Computed values

Cs4F2ICl (No. 128); DFT (r2SCAN) (remark: doubtful: it includes the strain energy of another functional's geometry); energy relative to the P4/m order 13.21 meV/atom